When a neutral vanadium monovacancy in ZrTaV4 (F-43m) (24 atoms per supercell) is calculated with r2SCAN meta-GGA, the mean outward shift of the defect site's first shell of neighbours is -0.150 Å and the largest shift of a host atom is 0.183 Å.
When a neutral aluminum antisite on the zinc site in Cu3ZnAl2 (Imma) (24 atoms per supercell) is calculated with r2SCAN meta-GGA, the mean outward shift of the defect site's first shell of neighbours is -0.012 Å and the largest shift of a host atom is 0.019 Å.
When a neutral silver monovacancy in Ba2AgO6I (R-3) (40 atoms per supercell) is calculated with r2SCAN meta-GGA, the mean outward shift of the defect site's first shell of neighbours is -0.003 Å and the largest shift of a host atom is 0.141 Å.
When a neutral carbon monovacancy in Ti3CN2 (P4/nmm) (48 atoms per supercell) is calculated with r2SCAN meta-GGA, the mean outward shift of the defect site's first shell of neighbours is 0.085 Å and the largest shift of a host atom is 0.134 Å.
We ran r2SCAN meta-GGA on a neutral zirconium monovacancy (14-fold site) in Zr5Al2Sn (Fmmm) (32 atoms per supercell) and found that its mean outward shift of the defect site's first shell of neighbours is -0.003 Å and its largest shift of a host atom is 0.080 Å.
We ran r2SCAN meta-GGA on a neutral Cd vacancy (site 1 of 2) in Cd3Zn2Te5 (I-4m2) (30-atom cell) and found that its mean outward shift of the defect site's first shell of neighbours is -0.206 Å and its largest shift of a host atom is 0.207 Å.
When a neutral zinc monovacancy in Sr2Au6Zn3 (R-3c) (44 atoms per supercell) is calculated with r2SCAN meta-GGA, the mean outward shift of the defect site's first shell of neighbours is -0.048 Å and the largest shift of a host atom is 0.087 Å.
We ran r2SCAN meta-GGA on a neutral Mg vacancy (site 1 of 2) in Mg2HgZnTe4 (Pm) (32-atom cell) and found that its mean outward shift of the defect site's first shell of neighbours is -0.185 Å and its largest shift of a host atom is 0.311 Å.
When a neutral palladium monovacancy (site 2 of 5) in ScPd14Au (P4/mmm) (32 atoms per supercell) is calculated with r2SCAN meta-GGA, the mean outward shift of the defect site's first shell of neighbours is -0.033 Å and the largest shift of a host atom is 0.050 Å.
When a neutral platinum monovacancy in FePt3 (P6_3/mmc) (24 atoms per supercell) is calculated with r2SCAN meta-GGA, the mean outward shift of the defect site's first shell of neighbours is -0.055 Å and the largest shift of a host atom is 0.073 Å.
When a neutral oxygen monovacancy (site 1 of 3) in Hf3VO8 (C2/m) (36 atoms per supercell) is calculated with r2SCAN meta-GGA, the mean outward shift of the defect site's first shell of neighbours is 0.212 Å and the largest shift of a host atom is 0.278 Å.
When a neutral sulfur monovacancy (3-fold site) in Fe3S8 (R-3) (33 atoms per supercell) is calculated with DFT (PBEsol), the mean outward shift of the defect site's first shell of neighbours is 0.007 Å and the largest shift of a host atom is 0.389 Å.
When a neutral calcium antisite on the antimony site (site 2 of 4) in CaSb2S4 (P1) (28 atoms per supercell) is calculated with DFT (PBEsol), the mean outward shift of the defect site's first shell of neighbours is 0.103 Å and the largest shift of a host atom is 0.289 Å.
When a neutral arsenic monovacancy (site 1 of 7) in ordered In0.375Al0.625P0.125As0.875 (R3m) (48 atoms per supercell) is calculated with r2SCAN meta-GGA, the mean outward shift of the defect site's first shell of neighbours is -0.207 Å and the largest shift of a host atom is 0.454 Å.
When a neutral selenium antisite on the magnesium site in MgSe2 (Pnnm) (24 atoms per supercell) is calculated with r2SCAN meta-GGA, the mean outward shift of the defect site's first shell of neighbours is 0.173 Å and the largest shift of a host atom is 0.621 Å.
When a neutral sulfur monovacancy (site 4 of 6) in TiSn3S6Se2 (P3m1) (36 atoms per supercell) is calculated with r2SCAN+D3(BJ), the mean outward shift of the defect site's first shell of neighbours is 0.400 Å and the largest shift of a host atom is 0.415 Å.